{"compound": "Tl6Br5F", "space_group": "C2/m", "method": "r2SCAN+rVV10", "calculated least direct gap with spin-orbit coupling [eV]": 1.86}
{"compound": "SmAm4Se5", "space_group": "R-3m", "method": "r2SCAN+rVV10", "shear modulus [GPa]": 38.5, "Young's modulus [GPa]": 95.6, "Poisson ratio": 0.24, "density [g/cm³]": 9.52, "hydrostatic bulk modulus [GPa]": 61.3, "universal anisotropy index": 2.1}
{"compound": "RbKZn2BiAs", "space_group": "P3m1", "method": "r2SCAN+rVV10", "mean Bader charge (Rb) [e]": 0.74, "mean Bader charge (K) [e]": 0.77, "mean Bader charge (Zn) [e]": 0.23, "mean Bader charge (Bi) [e]": -0.85, "mean Bader charge (As) [e]": -1.13}
{"compound": "Mg5Pd6In", "space_group": "Immm", "method": "r2SCAN", "reflectance (450 nm) [%]": 47, "reflectance (550 nm) [%]": 61, "reflectance (633 nm) [%]": 71, "reflectance (650 nm) [%]": 73}
{"compound": "ScHf3Ni4", "space_group": "Pm", "method": "r2SCAN", "mean Bader basin volume (Sc) [Å³]": 10.9, "mean Bader basin volume (Hf) [Å³]": 14.9, "mean Bader basin volume (Ni) [Å³]": 18.3}
{"compound": "CaMn2Sb2", "space_group": "P-3m1", "method": "r2SCAN+rVV10", "mean Bader basin volume (Ca) [Å³]": 14.9, "mean Bader basin volume (Mn) [Å³]": 16.7, "mean Bader basin volume (Sb) [Å³]": 40.7}
{"compound": "La2AgIrO6", "space_group": "R-3", "method": "r2SCAN", "Neel temperature [K]": 16, "mean field temperature [K]": 27, "Curie Weiss temperature [K]": -37, "magnon bandwidth [meV]": 11, "fastest magnon speed [km/s]": 6.7, "slowest magnon speed [km/s]": 2.6}
{"compound": "Remeika phase Sm3Co4Sn13", "method": "r2SCAN", "nearest neighbours (Co–Sn) [Å]": 2.59, "nearest neighbours (Sn–Sn) [Å]": 3.01, "nearest neighbours (Sm–Sn) [Å]": 3.30}
{"compound": "Ba2TiSe4", "space_group": "Pnma", "method": "r2SCAN", "r2SCAN gap without the coupling [eV]": 1.94}
{"compound": "NaLi2TaSe4", "space_group": "P-42m", "method": "HSE06", "calculated band gap [eV]": 3.43}
{"compound": "ordered W0.5Mo0.5MnP2", "space_group": "P-6m2", "method": "r2SCAN", "states at the Fermi level per eV per atom of its element (W 5d)": 0.48, "states at the Fermi level per eV per atom of its element (Mo 4d)": 0.51, "states at the Fermi level per eV per atom of its element (Mn 3d)": 0.85, "states at the Fermi level per eV per atom of its element (P 3p)": 0.11}
{"compound": "TlBaNpS4", "space_group": "I4mm", "method": "r2SCAN+rVV10", "mean Bader basin volume (Tl) [Å³]": 32.7, "mean Bader basin volume (Ba) [Å³]": 29.2, "mean Bader basin volume (Np) [Å³]": 17.4, "mean Bader basin volume (S) [Å³]": 32.1}
{"compound": "YCrIrO6", "space_group": "P-31c", "method": "r2SCAN+U", "field gradient Vzz (Y) [×10²¹ V/m²]": -2.06, "field gradient's asymmetry (Y)": 0.00, "field gradient Vzz (Cr) [×10²¹ V/m²]": 0.52, "field gradient's asymmetry (Cr)": 0.00, "quadrupole coupling size (Cr) [MHz]": 1.88, "highest NQR line (Cr) [MHz]": 0.939}
{"compound": "Ag3ReI2Br6", "space_group": "C2/m", "method": "r2SCAN+rVV10", "net moment [μB per atom]": 0.17}
{"compound": "Sr2NpO5", "space_group": "C2/c", "method": "r2SCAN", "mean electron mass [electron masses]": 5.50}
{"compound": "Tl3Cd2NiF9", "space_group": "P-3m1", "method": "r2SCAN+U shifted to the HSE06 gap", "refractive index at long wavelengths": 1.79, "electronic permittivity": 3.20, "refractive index at 589 nm": 1.82, "birefringence at long wavelengths": 0.001, "birefringence at 589 nm": 0.001, "Abbe number": 33}